Simulation summary

optPBE-vdW run on Pt2ZnGa2 [P4/mbm], (100) facet, film thickness 13.9 Å (remark: doubtful: it includes the strain energy of another functional's geometry) finished: surface energy γ = 1.29 J m⁻²
PBEsol run on Ti3Ge2 [P4/mbm], (100) surface, 13.5 Å film finished: density of electronic states g(E) within roughly 0.2 eV on either side of the Fermi level = 1.067 states/eV per atom
r²SCAN run on CaPdPtGe2 [P4/nmm], (100) facet, film thickness 8.6 Å finished: average nearest-neighbour interatomic distance = 2.577 angstrom, slab thickness d between the centres of the outermost atoms = 6.890 angstrom, shortest nearest-neighbor distance = 2.427 angstrom
r²SCAN run on Pb2Si5Ge3O18 [Pm] (remark: doubtful: the cell and its end members may not have kept one structure) finished: ΔH_mix relative to PbSi4O9 (P-6c2) and PbGe4O9 (P-6c2) = 21.31 meV atom⁻¹